ZrPdSi(10-10) surface [#189], d_slab = 11.4 Å; HSE06; work function 3.16 eV
Ir5Co3 [#65], point defect Co(Ir) (q = 0) (site 1 of 3), in the iridium-rich limit, using a cell of 32 atoms; r²SCAN+rVV10; formation energy -0.03 eV
Ag3Bi3ZrS8 [#166]; mBEEF; mean electron effective mass 0.28 electron masses
CaMgRuH6 [#216], point defect Fe(Ru), 1/4 substitution; HSE06; calculated widest gap near the Fermi level 3.875 eV; calculated gap between filled and empty levels 3.875 eV
Sn2GeS3Se3 [#156]; HSE06+D3(BJ); calculated widest gap near the Fermi level 0.878 eV; calculated gap between filled and empty levels 0.878 eV
NaGeP [#160], point defect Va(P) (q = 0), supercell size: 48 atoms; B3LYP; largest spin moment on one atom 0.100 μB
ilmenite NiTiO3; DD-PBE0 (remark: not the ground state); calculated widest gap near the Fermi level 2.925 eV; calculated gap between filled and empty levels 2.925 eV; largest spin moment on one atom 1.659 μB [observed: ordered moment 2.3 μB (for Ni, neutron diffraction)]
ZnCdHg4S2Se4 [#8]; N12; shear modulus (Hill average) 17.20 GPa; Young's modulus (Hill average) 46.45 GPa; highest zone-centre vibration of the computed cell 285.1 cm⁻¹; energy of mixing from CdHg2SSe2 and ZnHg2SSe2 in the Cmc21 structure 2.472 meV/atom; Poisson's ratio (Hill average) 0.350; longitudinal speed of sound in a polycrystal 3.258 km/s
Ag2PdSn [P-6m2], Cd substituting for Pd, 1 in 9; r²SCAN; substitution energy -0.78 eV
Ti4AlSnC2(11-20) surface [#187], d_slab = 4.6 Å; PBEsol; calculated band gap 0.00 eV
Ta3Nb2N5 [#187], point defect Va(N) (q = 0) (next to 3 Nb and 3 Ta), supercell size: 40 atoms; HSE06; density of states within about 0.4 eV of the Fermi level 0.134 states/eV per atom
In2GaP2Sb [I-4m2], (100) surface, 10.5 Å film; r²SCAN+rVV10; calculated band gap 0.60 eV